Simulation summary

formula, system, functional, remark, result
bare tungsten(110), "tetrakis(dimethylamido)hafnium adsorbed on a full inhibitor layer of butyltrihydroxysilane (bound by Si(nBu)(OH)3 → SiC4H11O3* + ½ H2; 5.4 per nm²), A = 1.48 nm² per cell", transition-state theory on optB88-vdW//r²SCAN+rVV10, not checked against measurements; with estimated vibrations, log10 of the rate constant for non-dissociative desorption in s⁻¹ at 150 °C 11.2; log10 of the rate constant for non-dissociative desorption in s⁻¹ at 250 °C 12.7
bare copper(111), "(1-ethyl-1,4-cyclohexadiene)(ethylbenzene)ruthenium adsorbed on a full inhibitor layer of acetylacetone (enol) (bound by Hacac → C5H7O2* + ½ H2; 2.7 per nm²), A = 1.48 nm² per cell", transition-state theory on r²SCAN+rVV10, not checked against measurements; with estimated vibrations, log10 of the rate constant for non-dissociative desorption in s⁻¹ at 150 °C 12.1
bare ruthenium(0001), "tris(acetylacetonato)ruthenium adsorbed on a full inhibitor layer of butanethiol (bound by BuSH → C4H9S* + ½ H2; 5.7 per nm²), A = 1.57 nm² per cell", transition-state theory on r²SCAN+rVV10, not checked against measurements; with estimated vibrations, log10 of the rate constant for non-dissociative desorption in s⁻¹ at 150 °C 11.7
O-terminated TiN(111) with 1 ML O on the sites of the next N layer and H on 1/3 of the O atoms, "tricarbonyl(trimethylenemethane)ruthenium adsorbed on a full inhibitor layer of 3-hexyne (bound by hexyne + H* → C6H11*; 3.1 per nm²), less one molecule per cell,, A = 1.62 nm² per cell", transition-state theory on optB88-vdW//r²SCAN+rVV10, not checked against measurements; with estimated vibrations, log10 of the rate constant for non-dissociative desorption in s⁻¹ at 150 °C 11.1; log10 of the rate constant for non-dissociative desorption in s⁻¹ at 250 °C 12.4
amorphous SiO2 with 4.1 OH/nm², "dicobalt hexacarbonyl tert-butylacetylene adsorbed on a full inhibitor layer of (dimethylamino)trimethylsilane (bound by SiMe3(NMe2) + H* → SiC3H9* + C2H7N; 2.8 per nm²), A = 1.45 nm² per cell", transition-state theory on HSE06-D3(BJ)//r²SCAN+rVV10, not checked against measurements; one patch of a glass that a learned potential made; the slab has a lower form; with estimated vibrations, log10 of the rate constant for non-dissociative desorption in s⁻¹ at 150 °C 12.2
amorphous HfO2 with 6.7 OH per nm², "tetrakis(dimethylamido)hafnium adsorbed on a full inhibitor layer of 1-hexyne (bound by BuCCH + OH* → C6H9* + H2O; 5.0 per nm²), less one molecule per cell,, 1.19 nm² cell", transition-state theory on rev-vdW-DF2//r²SCAN+rVV10, not checked against measurements; one patch of a glass that a learned potential made; with estimated vibrations, log10 of the rate constant for non-dissociative desorption in s⁻¹ at 150 °C 12.2